Formula	Symmetry	Case	Functional	Remark	E_form [eV per atom]
HfTiRu6C	F-43m	-	GGA-PBEsol	-	-0.30
Cd4O2TeSe	I-4	-	SCAN+rVV10	-	-0.81
Y2OBr2	C2/m	-	r2SCAN+D3(BJ)	-	-2.63
Sn4GeSiC2	Pm	-	PET-OMat-S (machine-learned potential)	-	0.56
CaMg2Rh	Pnma	-	optPBE-vdW	doubtful: it includes the strain energy of another functional's geometry	-0.43
MgRh6SiAs3	P-6m2	-	GGA-PBEsol	-	-0.66
BaZnGe	P6_3/mmc	-	PBEsol+D3(BJ)	doubtful: it includes the strain energy of another functional's geometry	-0.51
AgRh5Se8	F-43m	-	LAK	doubtful: it includes the strain energy of another functional's geometry	-0.42
Sn5Se4	P2_1/c	-	TM	doubtful: it includes the strain energy of another functional's geometry	-0.35
Zr5NbB4C	C2/m	-	MACE-MPA-0 (machine-learned potential)	-	-0.49
Cs2CdGeO4	I-4	-	r2SCAN meta-GGA	-	-1.75
Cs2PdSe2	Pbam	-	vdW-DF3-opt1	-	-0.95
Pt3Cu4	I4/mmm	-	SevenNet-0 (machine-learned potential)	-	-0.09
TiNi3Si8	R-3m	-	HSE06 hybrid DFT	-	-0.33
Ta5W4Al	P4/mmm	-	optB88-vdW	doubtful: it includes the strain energy of another functional's geometry	-0.11
Cs2BaThS4	P2/m	-	MACE-MPA-0 (machine-learned potential)	-	-1.77
Hg3Zn3Se4Te2	Cm	-	HSE06 hybrid DFT	-	-0.50
Ti2STe3	Pm	-	HSE06+D3(BJ)	doubtful: it includes the strain energy of another functional's geometry	-0.99
BaIrPtS4O2	C2	-	SCAN	doubtful: it includes the strain energy of another functional's geometry	-0.88
CaSnO3	R-3	-	GGA-PBEsol	-	-2.33
ScAgCuIn	F-43m	-	PET-MAD-S 1.6 (machine-learned potential)	-	-0.31
HfZr5P2As2	Cm	-	r2SCAN meta-GGA	-	-1.07
InGa3TeSe3	Cm	sheet, 1 layer	MACE-MPA-0+D3(BJ) (machine-learned potential)	-	-0.42
LaRhAgGa2	P4/nmm	-	GGA-PBEsol	-	-0.61
Cu2SbTe3	Cc	-	HSE06 hybrid DFT	doubtful: it includes the strain energy of another functional's geometry	-0.07
Bi5SbS2Te7	Cm	-	MACE-MPA-0+D3(BJ) (machine-learned potential)	-	-0.26
In3BAs2Sb2	Cm	-	MACE-MPA-0+D3(BJ) (machine-learned potential)	-	0.08
Si4C	I4_1/amd	-	BEEF-vdW	doubtful: it includes the strain energy of another functional's geometry	0.25
W3Mo2S7Se3	Cm	2D slab, 1-layer-thick film	r2SCAN meta-GGA	doubtful: it includes the strain energy of another functional's geometry	-0.86
TiIrCoGe	I-4m2	-	r2SCAN meta-GGA	-	-0.54
Al2B4SbPAs4	Cm	-	GGA-PBEsol	-	0.03
Ba6Pt2Au	P-31m	-	r2SCAN meta-GGA	-	-0.68